DFT results

Formula, Case, Functional, Remark, E_vac − E_CBM [eV]
MoS2, "2D form, 2L, θ = 0°, S-over-hollow registry", HSEsol, doubtful, 4.02
PbI2, "sheet, two layers, parallel, I over I", PBE+D3(BJ), -, 3.77
WSSe, "2D form, bilayer, 180° twist, S on top of W", DFT-PBE, doubtful, 3.24
Ga2SeS, "2D form, bilayer, 180° twist, S above a hollow site", PBEsol+D3, doubtful, 3.59
BiAsSe2Te, sheet, PBE+D3(BJ), doubtful, 4.86
MnBi2Te4, "2D form, bilayer, parallel stacking, Te over Bi", PBE+D3(BJ), -, 4.06
ZrS2, "sheet, two layers, parallel, S over Zr", DFT (LDA), -, 5.76
WSeTe, 2D form, r2SCAN+rVV10, doubtful, 3.35
BiSbSe3, 2D form, DFT-HSE06, doubtful, 4.81
Zn2PI, "sheet, two layers, turned 180°, I over I", PBE+D3(BJ), doubtful, 3.74
MoTe2, sheet, DFT-HSE06, -, 3.56
InS, "2D form, 2L, θ = 180°, S atop S", revPBE, -, 4.52
GeBi2Te4, "sheet, two layers, parallel, Te over Te", DFT (LDA), -, 4.49
InGaSe2, "2D form, bilayer, 180° twist, Se above a hollow site", r2SCAN+rVV10, doubtful, 4.69
CuI, "2D form, bilayer, parallel stacking, I over Cu", PBE+D3(BJ), -, 2.83
InGaSeTe, "2D form, 2L, θ = 0°, Se-over-hollow registry", PBE+D3(BJ), doubtful, 3.74